Calculated properties

Calculations on a 3-fold coordinated fluorine atom in a 3 nm HfO₂ dielectric (1.4 nm SiO₂ underlayer, −0.2 V dipole) with VASP (PBEsol, Makov-Payne) yield a binding energy (BE) of 0.000 eV, a log10 ΔVT [mV] of -0.622, a log₁₀ of the gate dielectric leakage in A/cm² of -3.83 and a log₁₀ RTN (µV) of 2.26.